compound	symmetry	theory	calculated energy band gap [eV]
Cu2FeGaTe4	I-4	HSE06	0.61